Computed values

Crystal  Space group  Functional  K_0 [GPa]
MgNiSc₂  P4/mmm, no. 123  PBEsol  76
K₂InBiI₅Br  P1, no. 1  PET-OMat-S (machine-learned potential)  11
SrMgPtGe₂  I4̄m2, no. 119  PBEsol  79
WPt  P1̄, no. 2  PBEsol  311
Ba₂VO₄  I4/mmm, no. 139  HSE06  99
Cd2HgSeTe2  Imm2  LDA  50
ScZn₂SbS₆  R3, no. 146  PBEsol  83
Pd₂NiSn₄  R3̄m, no. 166  PBEsol  108
BaSrC2O6  Pm  PBEsol  57
TiPtAu  I4mm, no. 107  PBEsol  202
SnGeN₂  P6₃/mmc, no. 194  PET-OMat-S (machine-learned potential)  127
Cu₂AgZn  P4/mmm, no. 123  PBEsol  137